Simulation summary

With r2SCAN, we obtain for Mg on Si's site next to P on C's site in 4H-SiC [P63mc] (on the quasi-cubic site of C and the quasi-cubic site of Si, net spin 1 μB at charge 0 and 0 μB at charge -1) (remark: such barriers missed their lab check, and real ones can be far lower) a classical electron capture barrier at charge 0 from the configuration coordinate diagram of 1.74 eV and an E_b (Marcus), hole capture, q = -1 of 0.09 eV.
Calculations on C on O's site in HfO2 [Pca21] (on the O site with 4 Hf neighbours at a mean 2.18 Å, net spin 1 μB at charge -1 and 0 μB at charge -2) with HSE06 (remark: such barriers missed their lab check, and real ones can be far lower) yield a classical electron capture barrier at charge -1 from the configuration coordinate diagram of 0.87 eV, an E_b (Marcus), electron capture, q = -1 of 0.87 eV and an E_b (Marcus), hole capture, q = -2 of 0.97 eV.
Calculations on C on La's site in hexagonal La2O3 [P-3m1] (net spin 2 μB at charge -3 and 1 μB at charge -4) with HISS (remark: the same atoms are lower as another defect; such barriers missed their lab check, and real ones can be far lower) yield a classical electron capture barrier at charge -3 from the configuration coordinate diagram of 0.01 eV and an E_b (Marcus), electron capture, q = -3 of 0.01 eV.
Calculations on Zn on Si's site next to Zn on Si's site in diamond cubic Si [Fd-3m] (net spin 1 μB at charge -1 and 0 μB at charge -2) with HISS (remark: from an extrapolated curve; such barriers missed their lab check, and real ones can be far lower) yield a hole capture barrier E_b (classical, CCD, initial charge state q = -2) of 2.10 eV.